Computed values

Within DLPNO-CCSD(T)/CBS//B3LYP-D4 plus ωB97M-V/SMD solvation with no outer waters and a literature proton hydration energy, C4H6NO4⁻ = C4H5NO4²⁻ + H⁺ in water (ligand, in any protonation state: iminodiacetate) (remark: the same calculation in ωB97M-V/SMD missed its lab check; the method's mean absolute error on like measurements is 3.2 log units) is found to have a pKa value at 25 °C of 13.3.
Within ωB97X-D3(BJ), gaseous Y(MeCp)⁻ (doublet, anion of: (methylcyclopentadienyl)yttrium) is found to have an E_ZPE of 2.990 eV.
Within LDA, wurtzite AlN doped with 8.33% Y on the cation sites ((0001) film at +1% biaxial strain, one quasi-random Al44Y4N48 cell) (remark: the same calculation in r2SCAN+rVV10 missed its lab check) is found to have a square of the thickness-mode electromechanical coupling factor kt of 13.3 %.
Within HSE06 at r²SCAN's lattice, a carbon interstitial (C_i) in beta-gallium(III) oxide (charge +2, C1 symmetry) is found to have an average distance between the defect C atom and 2 neighboring O atoms of 1.277 Å.
Within LDA on r²SCAN geometries, slip by [010] on (101) in TiSi2 (space group Fddd) (between atomic planes 1.04 Å apart, axes b < a < c) (remark: not checked against measurements) is found to have an unstable stacking energy, atoms relaxed only perpendicular to the fault plane of 2992 mJ/m².
a single Ga-for-Mo substitution 0.6 Å under the terminating Si plane of Mo3Si(110) was studied in r²SCAN+rVV10 on rescaled rev-vdW-DF2 geometries (remark: the same calculation in rev-vdW-DF2 missed its lab check on pure metals), where its substitution energy of Ga for Mo (Ga referenced to gas-phase GaH3 minus 3/2 H2, Mo to solid Mo) equals -0.77 eV and its segregation energy E_seg with respect to the same type of site at a depth of 4.1 Å (negative if this site is favoured) equals -0.74 eV.
Within r²SCAN ΔSCF on r²SCAN+rVV10 geometries, a C atom (bonded to 2 H and 2 C) of intact adsorbed EtCOOH on adsorbate-free (111) surface of CoSi2 with Si/Co/Si as its top three atomic layers (coverage 0.91 per nm²) (remark: not checked against measurements; at best metastable, as a reacted form is lower) is found to have an initial-state part of the C 1s shift (relative to C bonded to 2 H and 2 C in gaseous EtCOOH, after adding the adsorbate-free surface's work function) of 1.77 eV.
Co on Ga's site in wurtzite GaN (space group P63mc) (charge 0, spin 2, about Cs symmetry, nucleus: Ga with 4 N at 1.94 to 1.96 Å, 3.16 Å from the atom with the most spin) was studied in DD-PBE0 on HSE06 geometries (remark: the isotropic part lacks core polarization), where its ⁶⁹Ga isotropic hyperfine coupling equals 6.40 MHz and its Ga-69 dipolar hyperfine constant A_dip (A∥ = A_iso + 2A_dip) equals 1.51 MHz.
The etch step (*O)3Si(CH3) + HF(g) + HF(g) → (*O)2SiF(CH3) + *OH + HF(g) (HF breaking the Si-O back bond, with a second HF as the proton's relay) on amorphous SiO2 with 4.1 Si-CH3 per nm² (at the Si that starts bonded to O at 1.61, O at 1.64, O at 1.66 and C at 1.84 Å, whose 1.66 Å bond breaks, 1.45 nm² cell) was studied in r²SCAN+rVV10 (remark: not checked against measurements; may include the release of crowding strain; one patch of a glass that a learned potential made; one site of one small amorphous model), where its ΣE(isolated products) − ΣE(isolated reactants) equals -1.67 eV and its reaction energy from separated reactants to adsorbed products equals -2.06 eV.
Within ωB97M-V//r²SCAN+rVV10, the reaction [C2H3O2]* + Ti(NMe2)4 → NMe2* + [C2H3O2]Ti(NMe2)3 (Ti(NMe2)4 = tetrakis(dimethylamido)titanium) at a full inhibitor layer of acetic acid (bound by AcOH + NH2* → C2H3O2* + NH3; 4.3 per nm²), less one molecule per cell, on a-Si3N4 with 4.3 NH2/nm² and 4.3 NH/nm² (1.16 nm² cell) (remark: not checked against measurements; its edge-sharing tetrahedra may be unusually reactive; one patch of a glass that a learned potential made; the slab has a lower form) is found to have an energy of the transition state with respect to the separated reactants of 1.75 eV, a transition-state energy relative to the adsorbed state of 2.76 eV, a reaction energy to the adsorbed products, relative to the separated reactants of -1.25 eV and a ΔEr for non-interacting reactants going to non-interacting products of -0.70 eV.
the aqueous cleavage of the B-O bond of [B(OH)3-OSiH3]⁻ (a cluster model of borosilicate glass) by acid hydrolysis with H3O⁺ (3 further explicit waters, etchant at 1 mol/L, dissociative path) was studied in B3LYP-D4/C-PCM (remark: this method missed its lab check), where its Gibbs free energy rise ΔG (25 °C, between the two barrier-defining points of ωB97M-V) equals 37.9 kJ/mol.
Within B3LYP-D4/C-PCM, the second transition state in the aqueous cleavage of the Si-Si bond of Si(OH)3-SiH3 (a cluster model of silicon) by OH⁻ (no further explicit waters, etchant at 1 mol/L, associative path; at this point: Si-Si breaks) is found to have a Si–Si_LG distance (LG: leaving group) of 2.865 Å and an absolute value of the imaginary frequency of 119 1/cm.
the gas-phase electron-impact dissociative ionization e + W(CO)3(N2) → W(CO)3⁺ + N2 + 2e was studied in r²SCAN-D4//ωB97X-D3(BJ) (remark: not checked against measurements), where its thermochemical threshold at 0 K equals 9.45 eV.
the gas-phase dissociation BMe(NEtMe)⁺ → B(NEtMe) + CH3⁺ was studied in ωB97M-V//ωB97X-D3(BJ) (remark: not checked against measurements), where its ΔE_diss(0 K) equals 7.17 eV.
The reaction MoO2Cl2 → MoO2Cl* + Cl* at a full inhibitor layer of dichlorodimethylsilane (bound by SiMe2Cl2 → SiC2H6* + 2 Cl*; 2.0 per nm²), less one molecule per cell, on bare W(110) (1.48 nm² cell) was studied in optB88-vdW//r²SCAN+rVV10 (remark: not checked against measurements), where its reaction energy to the adsorbed products, relative to the separated reactants equals -4.17 eV.
one Cr atom on free-standing graphene with a divacancy whose 4 rim atoms each carry one H was studied in rev-vdW-DF2 on r²SCAN+rVV10 geometries (remark: not checked against measurements; assumes that the spin changes freely; a lower state that displaces an atom of the sheet isn't counted), where its cross-layer diffusion barrier from the global-minimum site equals 0.77 eV.
The reaction Mo(NtBu)2(NMe2)2 → Mo(NtBu)2(NMe2)* + NMe2* (Mo(NtBu)2(NMe2)2 = bis(tert-butylimido)bis(dimethylamido)molybdenum) at a full inhibitor layer of acetylacetone (enol) (bound by Hacac → C5H7O2* + ½ H2; 3.4 per nm²), less one molecule per cell, on clean TiN(100) surface (1.78 nm² cell, gas at 10 Pa) was studied in transition-state theory on r²SCAN+rVV10 (remark: not checked against measurements; a product has no bond to the surface, and might desorb; an unconfirmed saddle; with estimated vibrations), where its base-10 logarithm of the reverse rate coefficient in s⁻¹ at 250 °C equals -5.4.
Within r²SCAN+rVV10, a free-standing (-101) film of 8 cation layers cut from monoclinic (P21/c) HfO2 (bare) (remark: the same calculation in HSE06 missed its lab check; the k-mesh can miss a band edge) is found to have an IE from the bulk valence band edge (two-face mean) of 7.04 eV.
Within r²SCAN+rVV10, the reaction Hf(acnac)* + 3 F* → Hf vacancy + HfF3(acnac)(g) (acnac = 4-iminopent-2-en-2-olate) at a top Hf atom (originally bonded to 6 F) on HfF4(100) (1.52 nm² cell) (remark: not checked against measurements) is found to have a desorption energy of the volatile etch product of 4.57 eV.
gaseous [AlMe2(OiPr)]2 (name: isopropoxodimethylaluminium dimer) was studied in binary-encounter-Bethe (BEB) theory on Hartree-Fock orbitals with an ωB97M-V threshold (remark: not checked against measurements), where its electron-impact TICS at 70 eV equals 34.9 Å², its electron-impact TICS at 100 eV equals 34.1 Å², its electron-impact TICS at 200 eV equals 27.2 Å², its electron-impact TICS at 500 eV equals 15.9 Å² and its electron-impact TICS at 1000 eV equals 9.66 Å².
Within rev-vdW-DF2, Na adatom on a freestanding 2H-MoS2 monolayer (remark: depends on the cell's size; not checked against measurements) is found to have a binding energy of the free neutral atom to the sheet (positive if bound) of 1.29 eV.
Within harmonic transition-state theory on optB88-vdW//rev-vdW-DF2, the reaction Ru(Me-amd)2(CO)* → Ru(Me-amd)2* + CO* on Ru(10-15) (Me-amd: N,N'-dimethylacetamidinate) (remark: the same calculation in rev-vdW-DF2 missed its lab check on barriers; an earlier saddle may be higher) is found to have a lg(k_fwd/s⁻¹) at 200 °C of 13.0, a lg(k_fwd/s⁻¹) at 300 °C of 13.1, a lg(k_fwd/s⁻¹) at 400 °C of 13.1 and a log10 of the reverse rate coefficient in s⁻¹ per surface site at 300 °C, for unit coverages of the reacting species of 11.3.
Within r2SCAN, polar orthorhombic (Pca21) Hf0.5Zr0.5O2 with Mg on 3.12% of the cation sites and compensating vacancies on 1.56% of the O sites ((111) film at -1% biaxial strain, one quasi-random Zr16Hf15MgO63 cell, uniform polarization reversal through the tetragonal structure) (remark: the same calculation in r2SCAN+rVV10 missed its lab check; real films switch at far lower fields) is found to have an intrinsic Ec from the steepest slope of the path (forward) of 10.9 MV/cm and a homogeneous-switching coercive field from the path's steepest slope, backward of 10.0 MV/cm.
Within r²SCAN+rVV10, substitutional lanthanum at the Hf site in the 180° polarization domain wall lying on (010) in Pca2_1 HfO2 (with the tetragonal pattern reversed and the polar layers in register, which is locally Pbca, charge -1, defect at (0, 0, 0) of the non-polar parent's cell, one defect per 53 Å² of wall) is found to have a d_min(La) at the lowest-energy domain-wall site of 2.23 Å, a Bader charge of La at its most stable site at the domain wall of 2.14 e, a shortest bond length of La in the energetically favored domain of 2.22 Å and a Bader charge of La in its preferred domain of 2.14 e.
A surface Ge atom (bonded to H and 2 Ge, and to C of the adsorbate; 0.1 Å above the adsorbate-free surface's top heavy atom) beside reacted CO (inserted into a surface Ge-Si bond) on Si0.5Ge0.5(100)-(2×1):H with one H per dimer atom (coverage 0.82 per nm²) was studied in r²SCAN ΔSCF on r²SCAN+rVV10 geometries (remark: one random arrangement of the alloy; a 3p hole stands in for the 3d one; other products may be lower), where its Ge 3d5/2 BE (vs. E_vac of the adsorbate-free surface, one-point calibration to experiment) equals 33.85 eV, its Ge 3d5/2 BE shift from the substrate signal equals 0.22 eV, its initial-state contribution to the Ge 3d5/2 core-level shift relative to the substrate peak equals -0.04 eV and its final-state contribution to the Ge 3d5/2 core-level shift relative to the substrate peak equals 0.26 eV.
An In atom (with a share of the trapped electrons; neighbours O at 2.11, 2.20, 2.20, 2.22 and 2.49 Å; nearest metal In at 2.84 Å; 2.12 Å from the defect) at an O vacancy (charge 0; the missing O was bonded to 3 In and 1 Ga; nearest metals In at 2.0 Å, In at 2.1 Å, In at 2.3 Å, Ga at 2.6 Å and In at 3.5 Å) in amorphous In-Ga-Zn oxide (In:Ga:Zn = 5:1:3) was studied in r2SCAN (remark: such values missed their lab check, which had only other elements; a learned potential made the glass; it may ionize in a larger cell; the sign means little, as η is near 1), where its ¹¹⁵In quadrupole coupling C_Q (eQV_zz/h) equals -203 MHz and its quadrupole asymmetry parameter η equals 0.81.
Within HSE06 on r²SCAN geometries, an O atom (bonded to 1 In and 2 Ga; 2.68 Å from the defect) at interstitial H (charge -1; as H on metal; nearest metals In at 1.8 Å, Ga at 1.9 Å, Ga at 2.5 Å, Ga at 2.8 Å and In at 3.8 Å) in amorphous InGaZnO4 (cooled at 3 K/ps) (remark: such values missed their lab check; a learned potential made the glass; usually not the lowest form at this charge; includes a lasting rearrangement of the glass) is found to have a C_Q(¹⁷O) of 5.51 MHz.
Within PBEsol + a Boltzmann-Landauer line model, a polycrystalline fcc Rh interconnect line with a 0.5 nm nonconducting liner (trench twice as deep as wide, 295 K, diffuse walls, grains as long as the conductor is wide) (remark: not checked against measurements; some of the line model's inputs missed their lab checks) is found to have a R_line per unit length at trench CD = 8 nm of 1230 Ω/μm, a R_line per unit length at trench CD = 10 nm of 644 Ω/μm, a R_line per unit length at trench CD = 15 nm of 211 Ω/μm, a R_line per unit length at trench CD = 20 nm of 99.6 Ω/μm and a R_line per unit length at trench CD = 50 nm of 11.0 Ω/μm.
Fe_Ga substitutional defect at a 90° Shockley partial with Ga core in GaAs (gallium(III) arsenide) (space group F-43m, No. 216) (Burgers vector 1/6⟨112⟩, line along ⟨110⟩, glide plane (111), core structure: glide set, with the double-period reconstruction, one defect per 16.0 Å of line) was studied in HSE06 on r²SCAN geometries (remark: not checked against measurements; includes the potential of a charged line, which depends on the cell), where its +1/-1 charge-state transition energy at the dislocation core, referenced to the bulk valence band edge equals 0.66 eV.
Migration of the fluorine interstitial in Au (gold) (path: the lowest for long-range travel) was studied in r2SCAN, where its migration energy equals 0.37 eV.
vacancy-compensated Ba-doped Pca2₁ ZrO2, Ba on 3.12% of cation sites and vacancies on 1.56% of O sites (clamped to the polar phase's (111) plane at -1% biaxial strain, in its own lowest orientation, one quasi-random Zr31BaO63 cell) was studied in r²SCAN+rVV10 (remark: not checked against measurements), where its min(apc, bpc, cpc) equals 5.043 Å, its middle pseudocubic lattice parameter equals 5.088 Å and its longest pseudocubic axis equals 5.268 Å.
Er replacing In in InAs (with 1 × 10²⁰ cm⁻³ of charge-neutral defects) was studied in HSE06 (partly with r²SCAN force constants) + T-matrix and Boltzmann transport (remark: the same calculation in r2SCAN missed its lab check), where its average inverse relaxation time for phonon-defect scattering at 0.5 THz (mass term only) equals 0.013 ns⁻¹, its average inverse relaxation time for phonon-defect scattering at 1 THz (mass term only) equals 0.44 ns⁻¹, its average inverse relaxation time for phonon-defect scattering at 1.5 THz (mass term only) equals 10 ns⁻¹ and its average inverse relaxation time for phonon-defect scattering at 2 THz (mass term only) equals 6.2 ns⁻¹.